First-principles data

formula  space group  theory  result
Ba4SbO6  R-3c  MACE-MPA-0 (machine-learned potential)  shear modulus (Hill average) 30.63 GPa; Young's modulus (Hill average) 79.32 GPa; elastic constant C11 104.7 GPa; elastic constant C12 46.68 GPa; elastic constant C13 33.04 GPa; elastic constant C33 147.9 GPa
half-Heusler BiNiY  No. 216  TASK  computed band gap 0.43 eV